| Compound | System | Theory | Remark | Shortest edge length of the pseudo-cubic unit cell [Å] | b_pc (a_pc ≤ b_pc ≤ c_pc) [Å] | max(a_pc, b_pc, c_pc) [Å] |
|---|---|---|---|---|---|---|
| HfO₂:Si (Pca2₁, Si on 6.25% of cation sites) | coherent with the (001) plane of the polar phase at -1% biaxial strain, in its own most stable orientation, one SQS supercell (Hf₃₀Si₂O₆₄) | r²SCAN+rVV10 | not checked against measurements | 4.938 | 5.046 | 5.217 |
| tetragonal (P42/nmc) ZrO₂ co-doped with 3.12 at.% Mg and 3.12 at.% Mo (cation basis) | stress-free, Zr₃₀MgMoO₆₄ SQS supercell, one configuration | r2SCAN | not checked against measurements | 5.091 | 5.093 | 5.224 |
| Mg-substituted Pbca ZrO₂ (antipolar orthorhombic), Mg/(all cations) = 3.12%, compensating O vacancy site fraction = 1.56% | coherent with the (001) plane of the polar phase at +3% biaxial strain, in its own most stable orientation, one SQS supercell (Zr₃₁MgO₆₃) | PBEsol | not checked against measurements | 4.900 | 5.200 | 5.405 |
| Pca2₁ ZrO₂ with 3.12% Ba on cation sites, compensated by vacancies on 1.56% of O sites | coherent with the (111) plane of the polar phase at -1% biaxial strain, in its own most stable orientation, one SQS supercell (Zr₃₁BaO₆₃) | r²SCAN+rVV10 | not checked against measurements | 5.043 | 5.088 | 5.268 |
| t-phase ZrO₂ (P42/nmc) with 6.25% Ga (cation-site basis) and 1.56% compensating O vacancies (O-site basis) | stress-free, Zr₃₀Ga₂O₆₃ SQS supercell, one configuration | LDA | not checked against measurements | 5.020 | 5.026 | 5.097 |
| t-phase Hf₀.₅Zr₀.₅O₂ (P42/nmc) with 3.12% Be (cation-site basis) and 1.56% compensating O vacancies (O-site basis) | coherent with the (111) plane of the polar phase at 0% biaxial strain, in its own most stable orientation, one SQS supercell (Zr₁₆Hf₁₅BeO₆₃) | PBEsol | not checked against measurements; the tetragonal cell is distorted, and is tetragonal only on average | 5.061 | 5.090 | 5.141 |
| antipolar o-Hf₀.₅Zr₀.₅O₂ (Pbca) with Ge substituted at 6.25% of the cation sites | coherent with the (001) plane of the polar phase at +2% biaxial strain, in its own most stable orientation, one SQS supercell (Hf₁₅Zr₁₅Ge₂O₆₄) | r2SCAN | not checked against measurements | 4.928 | 5.129 | 5.408 |
| tetragonal (P42/nmc) HfO2 with Y on 6.25% of the cation sites and compensating vacancies on 1.56% of the O sites | clamped to the polar phase's (001) plane at -3% biaxial strain, in its own lowest orientation, one quasi-random Hf30Y2O63 cell | LDA | not checked against measurements | 4.843 | 5.038 | 5.133 |